DFT results

r2SCAN on r2SCAN+rVV10 geometries gives a surface O atom (bonded to Ga and In, and to In of the adsorbate; 0.2 Å below the adsorbate-free surface's top heavy atom) beside intact adsorbed InCl3 on bare amorphous InGaZnO4 (coverage 0.86 per nm²) (remark: one small patch, and a learned potential made the glass) a ground-state partial charge on O from Bader analysis of -1.24 e and a Bader atomic charge q(O) in the core-hole final state, hole charge counted of -0.77 e.

r2SCAN+rVV10 predicts that the reaction Si-CH3 + H2O → Si-OH + CH4 of one molecule with one Si-CH3 bond in hydrogenated amorphous silicon carbide (a-SiC:H, 42 at.% H, Si40C44H60 cell) (at one 1.89 Å bond picked for a low product, with the attacked Si bonded to 3 C and 1 Si, and the leaving C to 3 H and 1 Si at angles of 107°, 107° and 119° to the bond) (remark: this method missed its lab check on reaction energies; the glass is a bond-switching model) has a Δ_rG at 25 °C and gas partial pressures of 1 bar each, with the by-product released as a gas of -1.31 eV, a Δ_rG at 400 °C and gas partial pressures of 1 bar each, with the by-product released as a gas of -1.27 eV and a Δ_rG at 900 °C and gas partial pressures of 1 bar each, with the by-product released as a gas of -1.20 eV.

harmonic transition-state theory on RPBE//rev-vdW-DF2 predicts that the reaction NO* → N* + O* on Mo/N-terminated β-Mo2N(001) has a log10 of the forward rate coefficient in s⁻¹ at 200 °C of 10.0, a log10 of the forward rate coefficient in s⁻¹ at 300 °C of 10.5, a log10 of the forward rate coefficient in s⁻¹ at 400 °C of 11.0 and a log10 of the site-normalized backward rate constant in s⁻¹ at unit coverages, 300 °C of -5.5.

harmonic transition-state theory on optB88-vdW//rev-vdW-DF2 gives SiBr3I(a) → SiBr3(a) + I(a) on the Si-terminated (110) face of Mo3Si (remark: the same calculation in rev-vdW-DF2 missed its lab check on barriers; DFT didn't follow the whole path) a log10 of the forward rate coefficient in s⁻¹ at 200 °C of 12.3, a log10 of the forward rate coefficient in s⁻¹ at 300 °C of 12.3, a log10 of the forward rate coefficient in s⁻¹ at 400 °C of 12.3, a log10 of the site-normalized backward rate constant in s⁻¹ at unit coverages, 300 °C of -1.9 and a log10 of the reaction probability per gas-surface collision at 300 °C of 0.0.

PBEsol gives Mg3Au (P6_3cm) (r2SCAN-optimized geometry) a mean Fermi velocity v_F of 9.26 ×10⁵ m/s.

r2SCAN+rVV10 gives the reaction P-O + H2O → P-OH + H-O of one molecule with one P-O bond in phosphosilicate glass with one P to eight Si (modelled as Si32P4O74) (at one 1.56 Å bond picked for a low transition state, with the attacked P bonded to 4 O, and the leaving O to 1 P and 1 Si at an angle of 153° to the bond) (remark: this method missed its lab check on reaction energies; the glass is a bond-switching model) a ΔE_r with respect to the isolated gas molecule and the empty glass host (exothermic if < 0) of -0.19 eV.

RPBE//rev-vdW-DF2 predicts that the reaction MoI2* → MoI* + I* on Mo(111) has an activation energy (E_a) relative to the adsorbed reactant state of 0.40 eV.

r2SCAN ΔSCF predicts that an O atom (neighbours Ga at 1.87 Å (which has 4 O), Ga at 1.87 Å (5 O), Ga at 1.99 Å (4 O); 2.54 Å from the defect) at interstitial H (charge -1; as H on metal; nearest metals Ga at 1.6 Å, In at 2.5 Å, Ga at 3.0 Å, Ga at 3.2 Å and Ga at 3.5 Å) in In-Ga-O in the amorphous phase (In:Ga at. ratio 1:5) (remark: not checked against measurements; a learned potential made the glass; usually not the lowest form at this charge; without the cell's charged background, about 0.2 eV higher per unit of positive charge) has an E_B(O 1s) − ⟨E_B(O 1s, defect-free film)⟩ of -0.52 eV.

rev-vdW-DF2 with HSE06 band edges predicts that Ag at an interstitial site (Ag_i) in 4H-silicon carbide (chemical potentials referenced to the elemental phases) (remark: a lower state may be missing; not checked against measurements) has an E_form (E_F at midgap) of 9.73 eV and an energetically most favorable charge state, Fermi level halfway between VBM and CBM of 1 e.

r2SCAN-D4//ωB97X-D3(BJ) gives the formation of the I⁺/SnF3⁻ ion pair in electron collisions with free SnF3I molecules (remark: not checked against measurements) a thermochemical threshold E_th(0 K) of 8.83 eV.

r2SCAN+rVV10 predicts that the reaction Si-O + HCl → Si-Cl + H-O of one molecule with one Si-O bond in organosilicate glass (SiCOH) with CH3/Si = 2/3 (Si27C18O45H54 model) (before reaction, with the molecule sitting by one 1.65 Å bond chosen for a low TS, where the attacked Si has bonds to 3 O and 1 C, and the leaving O to 2 Si with a bond angle of 127°) (remark: the glass is a bond-switching model) has a Bader effective charge of the Si being attacked of 3.14 e, a Bader charge on the leaving O atom of -1.63 e, a Bader charge q of the Cl from the incoming molecule of -0.42 e and a Bader effective charge of the H atom that undergoes transfer of 0.39 e.

PW6B95-D3(BJ)//ωB97X-D3(BJ) gives the addition channel of the gas-phase VOCl3 + SiH4 reaction leading to VH(SiH3O)Cl3 (remark: not checked against measurements) a ΔH_r(T = 298 K) of 6.0 kJ mol⁻¹.

HSE06 ΔSCF on r2SCAN+rVV10 geometries predicts that an N atom (bonded to 2 C and Hf, and to Si of the surface; one of 2 alike) of intact adsorbed HfCp(NMe2)3 on bare Si(100) p(2×2) surface with tilted dimers (surface coverage 0.85 nm⁻²) (remark: its lab check passed, but had no case like this; partly dissociated, with a bond stretched by over 18%) has a N 1s binding energy (referenced to the vacuum level of the adsorbate-free surface, calibrated to one measured line) of 404.64 eV.

r2SCAN+rVV10 gives polar orthorhombic HfO2 (space group 29) with cation-site Ba at 3.12% and compensating O vacancies on 1.56% of the O sublattice (epitaxially strained to the (001) plane of the polar phase at -2% biaxial strain, in its own lowest-energy orientation, single Hf31BaO63 SQS) an average QTAIM atomic charge of Ba of 1.53 e, an average QTAIM atomic charge of Hf of 2.72 e and an average QTAIM atomic charge of O of -1.36 e.

PBE0-D3(BJ) gives the gas-phase reaction MgCp2(NH2Me) → MgCp2 + MeNH2 (remark: not checked against measurements) a bond dissociation enthalpy at 298 K of 49.8 kJ mol⁻¹ and a reaction entropy change at 298 K, 1 bar of 138 J/(mol K).

r2SCAN + Boltzmann transport with a constant mean free path gives PtPb2 (I4/mcm) (r2SCAN structure) (remark: this method missed its lab check; the mean Hall coefficient's sign depends on the scattering that is assumed; the bands' parts of the mean Hall coefficient nearly cancel, so unequal scattering could change even its sign) a weak-field ordinary Hall coefficient at 295 K with the magnetic field along the a axis of 0.507 ×10⁻¹⁰ m³/C, an ordinary part of the weak-field Hall coefficient at 295 K for H//c (R_H < 0 if electron-like) of -0.409 ×10⁻¹⁰ m³/C and an ordinary Hall coefficient R_0 in the weak-field limit at 295 K, averaged over directions (negative for electron-like carriers) of 0.202 ×10⁻¹⁰ m³/C.